the reaction MoH2Cp2* → MoH2(Cp)* + (Cp)* on Mo(110) precovered with 1.1 (Cp) per nm², 1.75 nm² cell | rev-vdW-DF2 (remark: the barrier may be far too high, as the path may not begin at the reactant's lowest pose) | Mo-C bond length in the transition state (breaking bond) 2.90 Å | magnitude of the imaginary vibrational wavenumber at the saddle point, slab kept rigid 128 cm^-1 | Q_ads^TS (Bader, net) -1.61 e | E_ZPE(TS) − E_ZPE(IS) 0.02 eV